| Compound | Space group | Functional | Result |
|---|---|---|---|
| Sc2Ti2O7 (scandium titanium oxide) | C2/m | r2SCAN+rVV10 | energy separation to the next conduction band at the CBM 0.32 eV; closest approach in energy of the top valence band to the next lower band around the VBM 0.18 eV; smallest principal effective mass of holes 0.86 mₑ; hole effective mass in the heaviest direction 4.47 mₑ; absolute VBM offset between spin channels 0.00 eV; splitting between the top two valence bands at the VBM 0.39 eV |
| CaYAlO4 | I4mm | r2SCAN+rVV10 | energy separation to the next conduction band at the CBM 1.65 eV; closest approach in energy of the top valence band to the next lower band around the VBM 0.12 eV; smallest principal effective mass of holes 0.80 mₑ; absolute VBM offset between spin channels 0.00 eV; splitting between the top two valence bands at the VBM 0.20 eV |
| TlScS2 (thallium scandium sulfide) | R-3m | r2SCAN | energy separation to the next conduction band at the CBM 0.39 eV; closest approach in energy of the top valence band to the next lower band around the VBM 0.90 eV; smallest principal effective mass of holes 0.17 mₑ; hole effective mass in the heaviest direction 0.80 mₑ; absolute VBM offset between spin channels 0.00 eV; splitting between the top two valence bands at the VBM 0.99 eV |
| CdZr(AsO4)2 | I-4m2 | r2SCAN+rVV10 | energy separation to the next conduction band at the CBM 1.13 eV; closest approach in energy of the top valence band to the next lower band around the VBM 0.25 eV; smallest principal effective mass of holes 0.82 mₑ; hole effective mass in the heaviest direction 17.5 mₑ; absolute VBM offset between spin channels 0.00 eV; splitting between the top two valence bands at the VBM 0.71 eV |
| Ca2(O2)F2 | C2/m | r2SCAN+rVV10 | energy separation to the next conduction band at the CBM 2.16 eV; closest approach in energy of the top valence band to the next lower band around the VBM 0.07 eV; smallest principal effective mass of holes 3.98 mₑ; absolute VBM offset between spin channels 0.00 eV; splitting between the top two valence bands at the VBM 0.13 eV |
| Ca3PbSe4 | Pmmm | r2SCAN | energy separation to the next conduction band at the CBM 0.39 eV; closest approach in energy of the top valence band to the next lower band around the VBM 0.99 eV; smallest principal effective mass of holes 0.19 mₑ; hole effective mass in the heaviest direction 1.33 mₑ; absolute VBM offset between spin channels 0.00 eV; splitting between the top two valence bands at the VBM 1.10 eV |
| orthorhombic MgGeN2 | - | r2SCAN | energy separation to the next conduction band at the CBM 2.39 eV; closest approach in energy of the top valence band to the next lower band around the VBM 0.01 eV; smallest principal effective mass of holes 0.48 mₑ; hole effective mass in the heaviest direction 3.56 mₑ; absolute VBM offset between spin channels 0.00 eV; splitting between the top two valence bands at the VBM 0.09 eV |